C2CsInO6 (R-3) by r²SCAN -> effective hole mass parallel to the ab plane 4.7 m_e, hole effective mass along the c axis 50 m_e
CoCsS3Y (Cmcm) by r2SCAN+rVV10 -> hole effective mass along the c axis 0.76 m_e, hole effective mass along [100] 1.6 m_e
Cl6K2MnZn (R-3) by r2SCAN+U -> effective hole mass parallel to the ab plane 0.89 m_e, hole effective mass along the c axis 0.81 m_e
C4H9CuNO3 (P21/c) by r2SCAN+rVV10 -> hole effective mass at 2 degrees from the crystallographic c direction 19 m_e
ZnPtF5 (C2/c) by r²SCAN -> m*_h (∥ [101]) 0.23 m_e
AsHSr (R3m) by r²SCAN -> effective hole mass parallel to the ab plane 0.43 m_e, hole effective mass along the c axis 0.51 m_e
FeO4Sb2 (P42/m) by r2SCAN+U -> effective hole mass parallel to the ab plane 44 m_e
C29H29NO8S2 (P1) by r2SCAN+rVV10 -> m_h* (15° from b) 14 m_e, hole effective mass at 19° from [1−11] 28 m_e
C9H19AlN2 (Pmmn) by r2SCAN+rVV10 -> hole effective mass along [100] 1.3 m_e, hole effective mass along b 1.7 m_e, hole effective mass along the c axis 14 m_e
NbO4PbRb (P21/m) by r²SCAN -> hole effective mass m_h* at 7° from [100] 1.6 m_e, hole effective mass at 7° from the c* axis 8.8 m_e, hole effective mass along b 8.8 m_e
Cl6PRb (C2/c) by r2SCAN+rVV10 -> hole effective mass at 16° from the c* axis 2.2 m_e, hole effective mass m_h* at 16° from [100] 6.8 m_e, hole effective mass along b 7.5 m_e
NpRb2Se4Sn (P2/m) by r2SCAN+rVV10 -> hole effective mass m_h* at 7° from [100] 0.38 m_e, hole effective mass along b 1.4 m_e, hole effective mass at 7° from the c* axis 3.3 m_e
CaMg5P4 (P-3m1) by r²SCAN -> effective hole mass parallel to the ab plane 1.3 m_e, hole effective mass along the c axis 0.19 m_e
B2HfO6Sr (R-3) by r²SCAN -> effective hole mass parallel to the ab plane 1.8 m_e, hole effective mass along the c axis 4.2 m_e
scandium oxyiodide (C2/m) by r2SCAN+rVV10 -> hole effective mass along b 0.28 m_e, hole effective mass at 2 degrees from the crystallographic c direction 3.6 m_e, hole effective mass at 2° from the normal to the bc plane 35 m_e
C5H16N2O11S2U (P-1) by r2SCAN+rVV10 -> hole effective mass at 3° from [11−1] 12 m_e, hole effective mass at 20° from [1−11] 32 m_e
Br5Cs2FTc (I4mm) by r2SCAN+rVV10 -> effective hole mass parallel to the ab plane 4.4 m_e, hole effective mass along the c axis 3.9 m_e
KPb2InBr6 (R3) by r2SCAN+rVV10 -> effective hole mass parallel to the ab plane 3.1 m_e, hole effective mass along the c axis 2.1 m_e
Ce2N2Se (P-3m1) by r²SCAN -> effective hole mass parallel to the ab plane 0.99 m_e, hole effective mass along the c axis 28 m_e
Eu2H10Mg3 (C2/m) by r²SCAN -> hole effective mass along b 5.9 m_e, hole effective mass at 4 degrees from the crystallographic c direction 6.2 m_e, hole effective mass at 4° from the normal to the bc plane 16 m_e
CaMo2O(PO4)2 (Pnma) by r2SCAN+U -> hole effective mass along b 1.2 m_e, hole effective mass along the c axis 24 m_e
Ca2ScTaO6 (P21/m) by r²SCAN -> hole effective mass along b 0.56 m_e, hole effective mass at 19° from [10−1] 3.3 m_e, hole effective mass at 21° from [101] 11 m_e
Ca3HfNa2O6 (C2/m) by r²SCAN -> hole effective mass at 12 degrees from the crystallographic c direction 1.6 m_e, hole effective mass at 12° from the normal to the bc plane 2.3 m_e, hole effective mass along b 3.0 m_e
Ba2PaRbS5 (Immm) by r2SCAN+rVV10 -> hole effective mass along b 0.56 m_e, hole effective mass along [100] 9.1 m_e, hole effective mass along the c axis 11 m_e